{"compound": "KAg3GaTa3O12", "space_group": "P21/m", "system": "neutral O vacancy, O-rich", "method": "r²SCAN", "defect formation enthalpy ΔHf [eV]": 0.3}
{"compound": "monoclinic AlFeLi₂O₄", "space_group": "#7", "system": "neutral oxygen vacancy (V_O), under oxygen-rich conditions", "method": "r²SCAN+U", "defect formation enthalpy ΔHf [eV]": 4.9}
{"compound": "tetragonal Al₄ZnAs₄Te", "space_group": "#82", "system": "neutral zinc vacancy (V_Zn), under zinc-rich conditions", "method": "r²SCAN", "defect formation enthalpy ΔHf [eV]": 3.5}
{"compound": "Ho6Ir5", "space_group": "Immm", "system": "neutral Ho vacancy, Ho-rich", "method": "r²SCAN", "defect formation enthalpy ΔHf [eV]": 3.3}
{"compound": "orthorhombic Au₃CuTi₄", "space_group": "#25", "system": "neutral copper vacancy (V_Cu), under copper-rich conditions", "method": "DFT-LDA", "defect formation enthalpy ΔHf [eV]": 1.9}
{"compound": "KInH4", "space_group": "Pnma", "system": "neutral In vacancy, In-rich", "method": "r²SCAN", "defect formation enthalpy ΔHf [eV]": 1.3}
{"compound": "Hg2CdZnS4", "space_group": "P2221", "system": "neutral Zn vacancy, Zn-rich", "method": "r²SCAN", "defect formation enthalpy ΔHf [eV]": 4.1}
{"compound": "monoclinic Re₂W₅C₇", "space_group": "#5", "system": "neutral carbon vacancy (V_C), under carbon-rich conditions", "method": "r²SCAN", "defect formation enthalpy ΔHf [eV]": 2.4}
{"compound": "orthorhombic TaRbTeO₆", "space_group": "#74", "system": "neutral oxygen vacancy (V_O), under oxygen-rich conditions", "method": "HSE", "defect formation enthalpy ΔHf [eV]": 2.4}
{"compound": "tetragonal Mo₂IrO₆", "space_group": "#136", "system": "neutral oxygen vacancy (V_O), under oxygen-rich conditions", "method": "r²SCAN", "defect formation enthalpy ΔHf [eV]": 3.9}
{"compound": "monoclinic Ta₂PbO₇", "space_group": "#15", "system": "neutral oxygen vacancy (V_O), under oxygen-rich conditions", "method": "r²SCAN", "defect formation enthalpy ΔHf [eV]": 1.9}
{"compound": "rhombohedral BiNaTeSe", "space_group": "#160", "system": "neutral bismuth vacancy (V_Bi), under bismuth-rich conditions", "method": "r²SCAN+rVV10", "defect formation enthalpy ΔHf [eV]": 3.1}
{"compound": "L12 Pt3In", "space_group": "Pm-3m", "system": "neutral Pt vacancy, Pt-rich", "method": "r²SCAN", "defect formation enthalpy ΔHf [eV]": 1.1}
{"compound": "cubic Rh₄Mg₈Ca₃", "space_group": "#225", "system": "neutral rhodium vacancy (V_Rh), under rhodium-rich conditions", "method": "r²SCAN", "defect formation enthalpy ΔHf [eV]": 0.5}
{"compound": "monoclinic Au₃Ca₈Si₁₂", "space_group": "#3", "system": "neutral calcium vacancy (V_Ca), under calcium-rich conditions", "method": "r²SCAN", "defect formation enthalpy ΔHf [eV]": 3.2}
{"compound": "orthorhombic Ta₂ZnO₆", "space_group": "#60", "system": "neutral oxygen vacancy (V_O), under oxygen-rich conditions", "method": "r²SCAN", "defect formation enthalpy ΔHf [eV]": 5.4}
{"compound": "cubic Zn₁₅GeS₁₆", "space_group": "#217", "system": "neutral zinc vacancy (V_Zn), under zinc-rich conditions", "method": "r²SCAN", "defect formation enthalpy ΔHf [eV]": 1.5}
{"compound": "Ag8Ir8O27", "space_group": "P-4m2", "system": "neutral O vacancy, O-rich", "method": "r²SCAN", "defect formation enthalpy ΔHf [eV]": 0.3}
{"compound": "Pb2Ru2O7", "space_group": "Fd-3m", "system": "neutral O vacancy, O-rich", "method": "r²SCAN", "defect formation enthalpy ΔHf [eV]": -1.2}
{"compound": "orthorhombic V₂TiC₂", "space_group": "#71", "system": "neutral carbon vacancy (Vac_C), under carbon-rich conditions", "method": "r²SCAN", "defect formation enthalpy ΔHf [eV]": 2.6}
{"compound": "rhombohedral Ir₃PtPb₄O₁₄", "space_group": "#166", "system": "neutral oxygen vacancy (V_O), under oxygen-rich conditions", "method": "GGA-PBEsol", "defect formation enthalpy ΔHf [eV]": 0.3}
{"compound": "Rb2CoTe3O12", "space_group": "Pmna", "system": "neutral O vacancy, O-rich", "method": "r²SCAN+U", "defect formation enthalpy ΔHf [eV]": 1.2}
{"compound": "cubic Pt₂Ag₂O₇", "space_group": "#227", "system": "neutral oxygen vacancy (V_O), under oxygen-rich conditions", "method": "r²SCAN", "defect formation enthalpy ΔHf [eV]": 1.0}
{"compound": "triclinic NaFe₂AsO₁₂S₂", "space_group": "#2", "system": "neutral oxygen vacancy (V_O), under oxygen-rich conditions", "method": "r²SCAN+rVV10", "defect formation enthalpy ΔHf [eV]": 2.4}
{"compound": "tetragonal Nb₃Ru₂O₁₀", "space_group": "#136", "system": "neutral oxygen vacancy (V_O), under oxygen-rich conditions", "method": "r²SCAN", "defect formation enthalpy ΔHf [eV]": 4.4}
{"compound": "triclinic Hf₂Sc₄PbO₁₂", "space_group": "#2", "system": "neutral oxygen vacancy (V_O), under oxygen-rich conditions", "method": "r²SCAN", "defect formation enthalpy ΔHf [eV]": 2.7}
{"compound": "orthorhombic Sn₂AlPt₂NiHf₃Li", "space_group": "#44", "system": "neutral nickel vacancy (V_Ni), under nickel-rich conditions", "method": "GGA-PBEsol", "defect formation enthalpy ΔHf [eV]": 3.0}
{"compound": "monoclinic Bi₂Ca₆S₉", "space_group": "#15", "system": "neutral sulfur vacancy (V_S), under sulfur-rich conditions", "method": "r²SCAN+rVV10", "defect formation enthalpy ΔHf [eV]": 3.3}
{"compound": "CaZr20Nb6N27", "space_group": "C2/m", "system": "neutral N vacancy, N-rich", "method": "r²SCAN", "defect formation enthalpy ΔHf [eV]": 2.2}
{"compound": "baddeleyite (ZrO₂)", "system": "neutral oxygen vacancy (V_O), under oxygen-rich conditions", "method": "r²SCAN", "defect formation enthalpy ΔHf [eV]": 6.5}
{"compound": "CrZr31O15N33", "space_group": "P1", "system": "neutral N vacancy, N-rich", "method": "r²SCAN", "defect formation enthalpy ΔHf [eV]": 1.0}
{"compound": "Zn3Si8N10", "space_group": "P21/m", "system": "neutral N vacancy, N-rich", "method": "r²SCAN", "defect formation enthalpy ΔHf [eV]": 3.4}